First-principles data

Zr2AuGe2 (P4/mbm), (100) surface, 3.4 Å film by GGA-PBEsol → near-Fermi-level density of states (DOS, window half-width ≈ 0.2 eV) 0.854 states/eV per atom
AlGaTiO5 (Cmc2_1) by r2SCAN meta-GGA → electron band mass 2.80 mₑ
Y8GaSe4S3 (R-3m), Br substituting for Se (site 2 of 2), 1 in 8 by GGA-PBEsol → substitution energy 1.17 eV
Mg2Zn8Se2Te3S5 (Pm) by HSE06 hybrid DFT → theoretical band gap E_g 2.16 eV
Y8C2BiSb3 (Amm2) by HSE06 hybrid DFT → theoretical band gap E_g 0.00 eV
Mg2CoWO6 (R3), point defect Ag_Mg (site 1 of 2), on 1 of 8 sublattice sites by r2SCAN+rVV10 → total spin magnetic moment of the cell 13 Bohr magnetons
Rb2Na2ThO4 (C2/m) by r2SCAN+rVV10 → theoretical maximum bandgap in the neighbourhood of the Fermi energy 2.376 eV, theoretical HOMO-LUMO gap 2.376 eV
BaCu2Al, slab cut parallel to the (10-10) plane, about 7 Å thick, orientation given in the ordered crystal's axes, with gold in place of the outermost copper by GGA-PBEsol → mean distance to the closest neighbouring atom 2.659 Å, thickness excluding van der Waals radii 6.368 Å, shortest interatomic distance between a substituted site and the remainder of the film 2.514 Å